r2SCAN meta-GGA gives a sheet of ordered SnSe$_{0.75}$Te$_{0.25}$ (+2.25% in-plane biaxial strain) a computed electronic band gap of 1.51 eV.

r2SCAN+D3(BJ)+SOC gives HfAu$_{4}$ in I4/mmm, No. 139 (using the NbAu$_{4}$ cell parameters) a computed electronic band gap of 0.00 eV.

DFT (PBEsol) gives TaWSi$_{2}$C$_{4}$ in P3m1, No. 156 a computed electronic band gap of 0.00 eV.

HSE06 hybrid DFT gives AgInSeTe in R3m (+2.4% biaxial strain in the (0001) plane) a computed electronic band gap of 0.00 eV.

HSE06 hybrid DFT gives NaZn$_{2}$AlSe$_{4}$ in Aem2, No. 39 a computed electronic band gap of 2.21 eV.

DFT (PBEsol) predicts that chromium gallium carbide MAX phase in P6$_{3}$/mmc, No. 194 (+2% [0001] uniaxial strain) has a computed electronic band gap of 0.00 eV. In experiments on unstrained Cr2GaC (Cr2AlC type, P63/mmc), the band gap is 0 eV (a metal, no gap).

r2SCAN-L gives NiFe$_{2}$Se$_{4}$ in C2/m, No. 12 ((001) in-plane biaxial strain of -2.25%) (remark: doubtful) a computed electronic band gap of 0.00 eV.

HSE06 hybrid DFT predicts that Cu$_{2}$CdSiSe$_{4}$ in I-42m, No. 121 has a computed electronic band gap of 1.52 eV.